Computed values

r²SCAN linear response, mean field gives trigonal SrRu₂O₆ in P3̄1m, No. 162 (transition: Néel) a linear-response MFA antiferromagnetic transition temperature T_N of 820 K.
r²SCAN linear response, mean field predicts that tetragonal Ba₂AgFeO₄ in P4/mmm, No. 123 has a linear-response MFA antiferromagnetic transition temperature T_N of 736 K.
r²SCAN linear response, mean field predicts that monoclinic LiMnO₂ in P2₁/c, No. 14 has a linear-response MFA antiferromagnetic transition temperature T_N of 520 K.
r²SCAN linear response, mean field gives monoclinic PbNiPdF₆ in P2₁, No. 4 (transition: Néel) a linear-response MFA antiferromagnetic transition temperature T_N of 526 K.
r²SCAN linear response, mean field predicts that Ac3BiFe4O12 in Pm has a linear-response MFA antiferromagnetic transition temperature T_N of 945 K.
r²SCAN+U linear response gives NdCrOS in P4/nmm (transition: Néel) a linear-response MFA antiferromagnetic transition temperature T_N of 1687 K, a θCW (linear response) of -2793 K, a width of the magnon spectrum calculated by linear response of 197 meV and a spin-wave speed c from linear-response exchange parameters of 60.9 km/s.
r²SCAN linear response, mean field predicts that Tl2NiPdF6 in P4/mmm (transition: Néel) has a linear-response MFA antiferromagnetic transition temperature T_N of 823 K.
r²SCAN linear response, mean field gives monoclinic CuFe₂S₃ in Cc, No. 9 a linear-response MFA antiferromagnetic transition temperature T_N of 1419 K.
r²SCAN linear response, mean field gives monoclinic CrPS₄ in C2/m, No. 12 a linear-response MFA antiferromagnetic transition temperature T_N of 119 K.
r²SCAN linear response, mean field gives CoIr2S4 in Fd-3m a linear-response MFA antiferromagnetic transition temperature T_N of 239 K.
r²SCAN linear response, mean field gives LaWO3 in R-3c a linear-response MFA antiferromagnetic transition temperature T_N of 1081 K.
r²SCAN linear response, mean field gives tetragonal VReF₆ in P4/mmm, No. 123 a linear-response MFA antiferromagnetic transition temperature T_N of 618 K.
PBE linear response, mean field predicts that tetragonal K₂NiPtF₆ in P4/m, No. 83 (transition: Néel) has a linear-response MFA antiferromagnetic transition temperature T_N of 760 K.
r²SCAN linear response, mean field gives perovskite KNiF3 in Pm-3m a linear-response MFA antiferromagnetic transition temperature T_N of 406 K.
r²SCAN linear response, mean field predicts that hexagonal Ni₃Se₂S in P6₃/mmc, No. 194 has a linear-response MFA antiferromagnetic transition temperature T_N of 743 K.
r²SCAN linear response, mean field predicts that orthorhombic CuMgO₂ in Pmma, No. 51 has a linear-response MFA antiferromagnetic transition temperature T_N of 410 K.
r²SCAN linear response, mean field gives rhombohedral YCuO₃ in R3̄c, No. 167 a linear-response MFA antiferromagnetic transition temperature T_N of 969 K.
r²SCAN linear response, mean field gives orthorhombic VRhAs in Pnma, No. 62 a linear-response MFA antiferromagnetic transition temperature T_N of 892 K.
r²SCAN linear response predicts that orthorhombic AgMn₂BS₄ in Pmn2₁, No. 31 (transition: Néel) has a linear-response MFA antiferromagnetic transition temperature T_N of 384 K, a θCW (linear response) of -445 K, a width of the magnon spectrum calculated by linear response of 41 meV and a spin-wave speed c from linear-response exchange parameters of 20.2 km/s.
r²SCAN linear response, mean field gives Na2MnN2 in Ibam a linear-response MFA antiferromagnetic transition temperature T_N of 1685 K.
r²SCAN linear response, mean field gives rhombohedral NiTcO₃ in R3c, No. 161 a linear-response MFA antiferromagnetic transition temperature T_N of 546 K.
PBE+U linear response, mean field predicts that ZrCuSiAs-type LaMnAsO (transition: Néel) has a linear-response MFA antiferromagnetic transition temperature T_N of 828 K.
r²SCAN linear response, mean field gives monoclinic Rb₂Cr₃S₄ in Cm, No. 8 (transition: Néel) a linear-response MFA antiferromagnetic transition temperature T_N of 849 K.
r²SCAN linear response, mean field gives CsFeF4 in P4/nmm a linear-response MFA antiferromagnetic transition temperature T_N of 451 K.